When a Zn atom (bonded to 4 O; to 5 O without the defect; 2.61 Å from the defect) at an O vacancy holding one H (charge +1; as H on metal; the missing O was bonded to 1 In, 1 Ga and 2 Zn; nearest metals Ga at 1.9 Å, Zn at 2.0 Å, In at 2.3 Å, Zn at 2.6 Å and Ga at 3.5 Å) in low-density amorphous InGaZnO4 (5.53 g/cm³) is calculated with r²SCAN (remark: not checked against measurements; a learned potential made the glass; without the cell's charged background, about 0.2 eV higher per unit of positive charge; with the core hole its sign may differ), the initial-state Zn 1s core-level binding energy shift relative to the Zn average in the defect-free film is 0.26 eV and the Zn 1s binding energy shift without final-state effects, relative to the same atom in the absence of the defect is 0.37 eV.

When the reaction SiH3Br* → SiH3* + Br* on Si-terminated C54-TiSi2(111) precovered with 17.6 Si per nm² (1.36 nm² cell) is calculated with RPBE//rev-vdW-DF2 (remark: the surface itself rearranges; the layer rearranges into a lower form than its reference; the layer has a lower arrangement that the search missed; counts from the reactant's rearranged layer; the search may have missed a lower arrangement of the layer), the transition-state energy relative to the separately adsorbed products is 2.02 eV.

We ran LAK on r2SCAN geometries on an In atom (bonded to 5 O; 2.91 Å from the defect) at interstitial H (charge -1; as a hydroxyl; nearest metals In at 2.6 Å, Ga at 2.7 Å, In at 2.8 Å, In at 2.9 Å and In at 2.9 Å) in In-Ga-Zn oxide (amorphous, 2:2:1 metal atomic ratio) (remark: such values missed their lab check, which had only other elements; a learned potential made the glass; the structure isn't a minimum in HSE06; metals trap two of the electrons, and in HSE06 such forms are almost never as stable as charge +1; includes a lasting rearrangement of the glass; the sign means little, as η is near 1) and found that its ¹¹⁵In quadrupolar coupling constant C_Q is 194 MHz.

We ran rev-vdW-DF2//r2SCAN+rVV10 on the reaction O-H* + MoOCl4 → O-MoOCl3* + HCl on O-terminated TiN(111) with 1 ML O on the sites of the next N layer and H on 1/3 of the O atoms (0.93 nm² supercell) (remark: r2SCAN+rVV10 missed its lab check on barriers; a lower path may exist) and found that its transition-state level, with the zero of energy at the separated reactants is -0.90 eV.

We ran HISS on a defect pair of interstitial sodium and a substitutional platinum dopant (Na_{i}–Pt_{Si}) in diamond cubic Si (spin-polarized, total moment 0 μB at charge state +1 and 1 μB at charge state 0) (remark: the spin is unsure; other motions may carry the capture; the carrier changes its orbital on the way; such barriers missed their lab check, and real ones can be far lower) and found that its Eb (Marcus), hole capture, q = 0 is 0.32 eV.

When a surface Co atom (bonded to 9 Co, and to Cl of the adsorbate; 0.1 Å above the adsorbate-free surface's top heavy atom; one of 6 alike) beside intact adsorbed MoCl5 on pristine Co(0001) (surface coverage 1.19 nm⁻²) is calculated with r2SCAN ΔSCF on r2SCAN+rVV10 geometries (remark: its lab check passed, but had no case like this; its calibration, in a metal, may not carry over; at best metastable, as a reacted form is lower; about the mean of a spin-split line), the BE(Co 2p3/2) relative to the Fermi edge with single-line experimental calibration is 778.22 eV.

We ran ωB97M-V/SMD//B3LYP-D4 with 12 explicit outer waters plus a DLPNO-CCSD(T) correction found without them on the reaction of [TiF(OH)(H2O)4]²⁺ with HF in water to give [TiF2(H2O)4]²⁺ and H2O (remark: not checked against measurements, and ωB97M-V/SMD's mean absolute error on binding constants is 1.8 log units; a structure keeps a stray imaginary mode) and found that its log_10 K (25 °C) is -0.4.

We ran optB88-vdW//rev-vdW-DF2 on the elementary step HfI3* → HfI2* + I* on the Si-terminated (210) surface of HfSi (cell with b < c < a) (remark: the same calculation in rev-vdW-DF2 missed its lab check; the top lies below the separated reactants or products) and found that its Ea from the adsorbed reactant is 0.50 eV.